Computed values

Task: estimate the HSE result for AlGaN2 (P3m1) (-2.4% uniaxial strain along [11-20]).
Answer: theoretical smallest direct gap 3.734 eV and hole effective mass (harmonic mean over directions) 0.645 m_0

Q: What does r²SCAN give for BaCaPb4 (Pnma)?
A: The DOS near E_F (about ±0.4 eV) is 0.461 states/eV per atom.

Task: estimate the DFT-LDA result for Ni7W6 (R-3m) (+1.5% biaxial strain in the (0001) plane).
Answer: DOS near E_F (about ±0.4 eV) 1.115 states/eV per atom

Task: estimate the HSE06+D3 result for C7H3F2N (P2_1/m) (at 3 GPa) (remark: doubtful).
Answer: average electron effective mass 1.97 m_0

Task: estimate the GGA-PBEsol result for Zr4Co5Ag3Sn4 (P-43m).
Answer: cell volume per atom 16 Å3/atom

Q: What does MACE-MPA-0 (machine-learned potential) give for As3BiLa4Mg4O2 (Amm2)?
A: The cell volume per atom is 22 Å3/atom.

Q: What does GGA-PBEsol give for CrHf2MnZr2 (Cmcm)?
A: The wavenumber of the lowest-lying optical phonon at the Brillouin zone centre (negative if imaginary) is -89.38 cm⁻¹.

Q: What does TPSS give for potassium dititanate (K2Ti2O5) (C2/m)?
A: The cell volume per atom is 16 Å3/atom.

Task: estimate the vdW-DF3-opt2 result for Ag3Pd3InSb (Imm2) (-1.2% biaxial strain in the (010) plane).
Answer: DOS near E_F (about ±0.2 eV) 0.383 states/eV per atom

Q: What does GLLB-SC give for As5B6Sb (Cm) (+2% biaxial strain in the (001) plane)?
A: The hole effective mass (harmonic mean over directions) is 0.230 m_0.

Q: What does GGA-PBEsol give for AuCu3-type YSn3 (Pm-3m)?
A: The cell volume per atom is 25 Å3/atom.

Q: What does GGA-PBEsol give for Lu2NO (R-3m) (on the lattice of Sc2NO)?
A: The DOS near E_F (about ±0.2 eV) is 0.192 states/eV per atom and the Fermi-surface average of v_F is 9.671 10⁵ m/s.